At the PET-MAD-S 1.6 (machine-learned potential) level, a (001)-oriented surface of galena (PbS) (#225) (film thickness 11.8 Å) shows an E_surf of 0.16 J/m^2.
According to DFT-r2SCAN, the tetragonal LaPd2Sb2(100) surface (#129) (film thickness 4.6 Å) (remark: doubtful: it includes the strain energy of another functional's geometry) has an E_surf of 0.67 J/m^2.
At the PET-OMat-S (machine-learned potential) level, the (110) surface of zinc-blende InSb (F-43m) (11.7 Å film) shows an E_surf of 0.35 J/m^2.
At the optB88-vdW level, the monoclinic AlBN2(010) surface (#8) (film thickness 6.8 Å) (remark: doubtful: it includes the strain energy of another functional's geometry) shows an E_surf of 1.73 J/m^2.